Simulation summary

Calculations on a Cl_C center in Mo₄InGeC₂ [P6̄m2] (1 in 8) with LDA yield a density of states within about 0.4 eV of the Fermi energy of 0.567 states/eV per atom.
With r2SCAN, we obtain for a Pb_Al center (14-fold site) in CaCu₄Al₈ [C2/m] (1 in 16) a density of states within about 0.4 eV of the Fermi energy of 0.233 states/eV per atom.
With EV93, we obtain for a F_N center (site 1 of 3) in Hf₆VCN₆ [I4/mmm] (8.33% F) a density of states within about 0.4 eV of the Fermi energy of 0.375 states/eV per atom.
Calculations on a neutral Pd-on-Al antisite (4-fold site) in LaPd2Al2 [P4/nmm] (30-atom cell) with r2SCAN yield a density of states within about 0.4 eV of the Fermi energy of 0.642 states/eV per atom.
With LDA, we obtain for a neutral Ta vacancy in Cs2TaBr6 [Fm-3m] (36-atom cell) a density of states within about 0.4 eV of the Fermi energy of 0.514 states/eV per atom.
Calculations on a neutral N interstitial in MgCo [Fd-3m] (24-atom cell) with LDA yield a density of states within about 0.4 eV of the Fermi energy of 1.042 states/eV per atom, an electron spin polarization in an energy window around EF of -46.25 % and a maximum spin magnetic moment on a single atom of 1.390 μ_B.
With r2SCAN, we obtain for tetragonal Pt₂Si a density of states within about 0.4 eV of the Fermi energy of 0.264 states/eV per atom.
With LDA, we obtain for a Ni_Ru center in RuPd₇ [Fm3̄m] (1 in 4) a density of states within about 0.4 eV of the Fermi energy of 1.628 states/eV per atom.
Calculations on TaMo₂ReSe₈ [Pmm2] with MS-B86bl yield a density of states within about 0.4 eV of the Fermi energy of 0.406 states/eV per atom.
Calculations on a neutral V_C center in Ta₂RhC [R3̄m] (28-atom cell) with r2SCAN yield a density of states within about 0.4 eV of the Fermi energy of 0.600 states/eV per atom.
Calculations on MgNiIn₅ [P4/mmm] with vdW-DF3-opt2 yield a density of states within about 0.4 eV of the Fermi energy of 0.441 states/eV per atom.
With AM05, we obtain for a neutral V_Al center (next to 4 Al, 9 Co and 1 Cu) in Co₃CuAl₂ [P4mm] (24-atom cell) a density of states within about 0.4 eV of the Fermi energy of 0.943 states/eV per atom, an electron spin polarization in an energy window around EF of -48.21 %, a total spin magnetic moment of the cell of 12.69 μ_B and a maximum spin magnetic moment on a single atom of 1.407 μ_B.
With HISS, we obtain for an Ir_Ni center in L12 Ni₃Sn (1 in 24) a density of states within about 0.4 eV of the Fermi energy of 0.469 states/eV per atom.
With r2SCAN, we obtain for Zr2Ir2FeCo [C2/m] a density of states within about 0.4 eV of the Fermi energy of 0.781 states/eV per atom, an electron spin polarization in an energy window around EF of -21.72 %, a maximum spin magnetic moment on a single atom of 2.819 μ_B and an enthalpy of mixing ΔH_mix from the Imma end members ZrIrCo and ZrIrFe of -41.76 meV atom⁻¹.
With PBEsol, we obtain for Nb₃Mo₉S₆As₂Se₁₆ [Cm] (far pair) a density of states within about 0.4 eV of the Fermi energy of 0.440 states/eV per atom.
With PBEsol, we obtain for an In_Si center (next to 1 Ge, 4 Si and 5 W) in W₃GeSi₅ [Fmm2] (1 in 15) a density of states within about 0.4 eV of the Fermi energy of 0.211 states/eV per atom.
With BEEF-vdW, we obtain for a Sn_Sb center in SrPdSb [P6₃/mmc] (1 in 8) a density of states within about 0.4 eV of the Fermi energy of 0.710 states/eV per atom.
With HSE06, we obtain for ScZrSi [P4/nmm] a density of states within about 0.4 eV of the Fermi energy of 0.505 states/eV per atom.
Calculations on a P_S center (next to 2 La and 4 Y) in La₃Y₅S₈ [R3̄m] (1 in 16) with LDA yield a density of states within about 0.4 eV of the Fermi energy of 0.440 states/eV per atom.
Calculations on a neutral V_Au center (site 2 of 5) in Au₅Ag [Amm2] (36-atom cell) with OFR2 yield a density of states within about 0.4 eV of the Fermi energy of 0.306 states/eV per atom.
With rev-vdW-DF2, we obtain for a neutral V_W center in HfWSi [Pnma] (24-atom cell) a density of states within about 0.4 eV of the Fermi energy of 0.379 states/eV per atom.
Calculations on TaSnPt₂Se₈ [Pm] with HSE06+D3(BJ) yield a density of states within about 0.4 eV of the Fermi energy of 0.195 states/eV per atom.
With HSE06, we obtain for Y₃InN [Pm3̄m] a density of states within about 0.4 eV of the Fermi energy of 0.352 states/eV per atom.
Calculations on a neutral In vacancy in RhPd2In4 [I4/mmm] (28-atom cell) with HISS yield a density of states within about 0.4 eV of the Fermi energy of 0.352 states/eV per atom.